Computed values

We ran r²SCAN+rVV10 with HSE06 band edges on tetragonal WSi₂(001) on a trigonal ZrS₂(0001) substrate (remark: this method failed a lab check: a barrier's change between two metals on one substrate) and found that its electron barrier is 0.21 eV and its hole barrier is 1.46 eV.